DFT results

Compound; Space group; System; Method; Remark; Result
rhombohedral BaTiO3; R3m; Nb on Ti's site; r2SCAN with HSE06 band edges + a polaron self-interaction correction; "less sure for a partly filled d or f shell; the host's gap is unsure; this method missed its lab check"; "trap level E_t − E_v (+/0) 3.52 eV; trap depth E_c − E_t (+/0) 0.44 eV"
free-standing 2H-WS2 monolayer with an Nb interstitial inside the layer; -; -; rev-vdW-DF2; "the same atoms are lower as another defect; such values missed their lab check"; "trap level E_t − E_v (+/0) 0.15 eV; trap depth E_c − E_t (+/0) 1.72 eV; defect level ε(+1/0) with respect to the vacuum level -5.78 eV; trap level E_t − E_v (0/-) 1.10 eV; trap depth E_c − E_t (0/-) 0.76 eV; defect level ε(0/-1) with respect to the vacuum level -4.83 eV"
zircon-type hafnium orthosilicate; -; La_Hf, net spin 1 μB at charge 0 and 0 μB at charge -1; DFT-HSE06; -; "trap level E_t − E_v (0/-) 0.53 eV; trap depth E_c − E_t (0/-) 6.71 eV"
C-type yttria; -; N_O, net spin 2 μB at charge +3 and 1 μB at charge +2; HISS; "it has rearranged away from the named sites; one charge is never the lowest (negative U); this method missed its lab check"; "trap level E_t − E_v (3+/2+) 1.68 eV; trap depth E_c − E_t (3+/2+) 4.74 eV"
α-aluminum oxide; R-3c; As_Al, net spin 1 μB at charge +1 and 0 μB at charge 0; DD-r2SCAN; one charge is never the lowest (negative U); "trap level E_t − E_v (+/0) 4.57 eV; trap depth E_c − E_t (+/0) 5.58 eV"
ordered Ga0.875Al0.125As; F-43m; O_As, an ordered alloy, on the 16e site with 1 Al + 3 Ga neighbours at a mean 2.45 Å; DD-RSH-CAM; "spin-orbit coupling matters here, and is left out; this method missed its lab check"; "trap level E_t − E_v (+/-) 0.94 eV; trap depth E_c − E_t (+/-) 0.76 eV"
diamond (carbon); -; C_i, net spin 0 μB at charge 0 and 1 μB at charge -1; HISS; "the spin is unsure; may be a broken-symmetry spin state; this method missed its lab check"; "trap level E_t − E_v (0/-) 4.80 eV; trap depth E_c − E_t (0/-) 1.22 eV"
isolated Ti adatom on a freestanding 2H-phase WSe2 monolayer biaxially stretched by 2%; -; -; r2SCAN+rVV10+SOC; such values missed their lab check; "trap level E_t − E_v (2+/+) -0.41 eV; trap depth E_c − E_t (2+/+) 1.58 eV; defect level ε(+2/+1) with respect to the vacuum level -5.58 eV; trap level E_t − E_v (+/0) -0.23 eV; trap depth E_c − E_t (+/0) 1.40 eV; defect level ε(+1/0) with respect to the vacuum level -5.40 eV"
tetragonal SrTiO3; I4/mcm; Ru on Ti's site, net spin 1 μB at charge -1 and 0 μB at charge -2; DFT-r2SCAN; "depends on the cell's size; may include a distortion of the host itself; this method missed its lab check"; "trap level E_t − E_v (-/2-) 1.92 eV; trap depth E_c − E_t (-/2-) 0.38 eV"
Mg3CdTe4; P-43m; interstitial Si, an ordered alloy; DD-RSH-CAM; "a lower state may be missing; spin-orbit coupling matters here, and is left out; this method missed its lab check"; "trap level E_t − E_v (0/-) 2.77 eV; trap depth E_c − E_t (0/-) 0.58 eV; trap level E_t − E_v (-/2-) 3.03 eV; trap depth E_c − E_t (-/2-) 0.33 eV"
Ni_i in amorphous Y2O3; -; mean over cells' lowest sites; DFT-r2SCAN; "not checked against measurements; a learned potential made the glass"; "trap level E_t − E_v (3+/2+) 0.40 eV; trap level E_t − E_v (2+/+) 1.76 eV; trap level E_t − E_v (+/0) 2.59 eV"
beta-silicon nitride; -; nearest-neighbor V_N–C_Si pair, on the N site with 3 Si neighbours at a mean 1.73 Å, net spin 0 μB at charge +3 and 1 μB at charge +2; DFT-HSE06; one charge is never the lowest (negative U); "trap level E_t − E_v (3+/2+) 1.24 eV; trap depth E_c − E_t (3+/2+) 4.53 eV"
Sb_Se in free-standing monolayer 1T-SnSe2; -; -; r2SCAN+rVV10; "depends on the cell's size; such values missed their lab check"; "trap level E_t − E_v (0/-) 1.09 eV; trap depth E_c − E_t (0/-) 0.01 eV; defect level ε(0/-1) with respect to the vacuum level -5.24 eV"
sinoite (disilicon dinitride oxide); -; Ni_Si, net spin 4 μB at charge 0 and 3 μB at charge -1; DFT-r2SCAN; "the spin is unsure; this method missed its lab check"; "trap level E_t − E_v (0/-) 0.82 eV; trap depth E_c − E_t (0/-) 4.80 eV"
BN; F-43m; Au on B's site; DD-RSH-CAM; "spin-orbit coupling matters here, and is left out; less sure for a partly filled d or f shell; a charge may not be stable"; "trap level E_t − E_v (2+/+) 0.14 eV; trap depth E_c − E_t (2+/+) 6.40 eV"
3C-silicon carbide; -; Mg_Si, net spin 2 μB at charge 0 and 1 μB at charge -1; DD-r2SCAN; -; "trap level E_t − E_v (0/-) 0.96 eV; trap depth E_c − E_t (0/-) 1.65 eV"
wurtzite gallium(III) nitride; P6_3mc; nearest-neighbor V_Ga–Fe_Ga pair, in its lowest form at each charge; DFT-HSE06; "the spin is unsure; not checked against measurements"; "trap level E_t − E_v (0/-) 1.44 eV; pressure dependence of the (0/-1) level above E_V, d(E_T − E_V)/dP 0 meV/GPa; pressure coefficient of the (0/-1) transition level relative to the conduction band, as depth below the CBM 38 meV/GPa"
zinc-blende ZnSe; -; V_Zn, in its lowest form at each charge; DD-r2SCAN; not checked against measurements; "trap level E_t − E_v (0/-) 0.60 eV; pressure dependence of the (0/-1) level above E_V, d(E_T − E_V)/dP -66 meV/GPa; pressure coefficient of the (0/-1) transition level relative to the conduction band, as depth below the CBM 136 meV/GPa"
W interstitial in hydrogenated amorphous silicon carbonitride (a-SiCN:H, 21 at.% H); -; mean over cells' lowest sites; PBEsol on r2SCAN geometries; "not checked against measurements; the glass is a bond-switching model; the guest binds to a flaw of the glass in some cells"; "trap level E_t − E_v (2+/+) 0.28 eV; trap level E_t − E_v (+/0) 0.70 eV"
ordered Ga0.5Al0.5Sb; P-4m2; Mo_i, an ordered alloy; r2SCAN+rVV10 with HSE06 band edges; "a lower state may be missing; spin-orbit coupling matters here, and is left out; less sure for a partly filled d or f shell"; "trap level E_t − E_v (+/0) 0.48 eV; trap depth E_c − E_t (+/0) 0.61 eV"
extra silver atom in amorphous hydrogenated silicon carbide (a-SiC:H) with H content of 42%; -; mean over cells' lowest sites; DFT-r2SCAN; "not checked against measurements; the glass is a bond-switching model"; "trap level E_t − E_v (+/0) 1.23 eV; trap level E_t − E_v (0/-) 1.35 eV"
MgZnO2; Pmc21; Sn on Mg's site, an ordered alloy; DFT-HSE06; "a charge may not be stable; the host's gap may be too narrow"; "trap level E_t − E_v (2+/+) 2.88 eV; trap depth E_c − E_t (2+/+) 0.98 eV; trap level E_t − E_v (+/0) 3.01 eV; trap depth E_c − E_t (+/0) 0.86 eV"
YAG (yttrium aluminum garnet); Ia-3d; vanadium incorporated on the Al sublattice, on the 16a site with 6 O neighbours at a mean 1.92 Å; DFT-HSE06; "less sure for a partly filled d or f shell; the host's gap may be too narrow; this method missed its lab check"; "trap level E_t − E_v (2+/+) 1.31 eV; trap depth E_c − E_t (2+/+) 4.97 eV; trap level E_t − E_v (+/0) 2.77 eV; trap depth E_c − E_t (+/0) 3.52 eV; trap level E_t − E_v (0/-) 5.07 eV; trap depth E_c − E_t (0/-) 1.21 eV"
monoclinic hafnia; -; nearest-neighbor S_O–Mg_Hf pair, in its lowest form at each charge; DFT-HSE06; "its two charges lie on unlike sites or axes; not checked against measurements"; "trap level E_t − E_v (0/2-) 2.62 eV; pressure dependence of the (0/-2) level above E_V, d(E_T − E_V)/dP -1 meV/GPa; pressure coefficient of the (0/-2) transition level relative to the conduction band, as depth below the CBM 2 meV/GPa"
diamond cubic Si; Fd-3m; Au on Si's site next to B on Si's site, net spin 1 μB at charge +1 and 2 μB at charge 0; DD-r2SCAN; the spin is unsure; "trap level E_t − E_v (+/0) 0.24 eV; trap depth E_c − E_t (+/0) 0.91 eV"
Pb2ZrTiO6 (PZT 50/50); R3m; Pd_i; r2SCAN with HSE06 band edges; "a lower state may be missing; less sure for a partly filled d or f shell; a charge may not be stable; the host's gap is unsure"; "trap level E_t − E_v (2+/+) 2.16 eV; trap depth E_c − E_t (2+/+) 1.72 eV; trap level E_t − E_v (+/0) 2.34 eV; trap depth E_c − E_t (+/0) 1.54 eV"
an adatom of I on free-standing monolayer 2H-MoSe2; -; -; DFT-HSE06; such values missed their lab check; "trap level E_t − E_v (0/-) 1.21 eV; trap depth E_c − E_t (0/-) 0.77 eV; defect level ε(0/-1) with respect to the vacuum level -4.51 eV"
MgO (magnesia); Fm-3m; nearest-neighbor N_O–Al_Mg pair, in its lowest form at each charge; DFT-HSE06; "the pair may not be bound; not checked against measurements"; "trap level E_t − E_v (2+/+) 0.54 eV; pressure dependence of the (+2/+1) level above E_V, d(E_T − E_V)/dP -22 meV/GPa; pressure coefficient of the (+2/+1) transition level relative to the conduction band, as depth below the CBM 86 meV/GPa"
wurtzite AlN; P63mc; Cl on N's site, net spin 1 μB at charge +1 and 0 μB at charge 0, in a metastable form at charge 0; DD-r2SCAN; -; "trap level E_t − E_v (+/0) 5.86 eV; trap depth E_c − E_t (+/0) 0.78 eV"
interstitial O in non-crystalline Ga-Zn oxide of metal ratio Ga:Zn = 1:2; -; at a site where it rests at charge 0 as a peroxide ion, with O bonded to Ga at 1.89 Å, Zn at 1.98 Å, and O bonded to Zn at 1.96 Å, Zn at 1.98 Å; HSE06 (relaxed in HSE06); "a learned potential made the glass; not checked against measurements, and a related check on crystals missed; one site in one model; includes a lasting rearrangement of the glass"; trap level E_t − E_v (0/2-) 1.42 eV
isolated In adatom on an unsupported 1T-ZrSe2 monolayer; -; -; DFT-HSE06; "a shallow level, mostly set by the cell's size; depends on the cell's size; such values missed their lab check"; "trap level E_t − E_v (+/0) 1.00 eV; trap depth E_c − E_t (+/0) 0.21 eV; defect level ε(+1/0) with respect to the vacuum level -5.18 eV"
Al_i in amorphous Hf2Si2O5N2; -; mean over cells' lowest sites; PBEsol on r2SCAN geometries; "not checked against measurements; a learned potential made the glass; charge or spin leaves the guest in some cells; a charge between them is left out, as it didn't stay on the guest"; trap level E_t − E_v (3+/+) 1.89 eV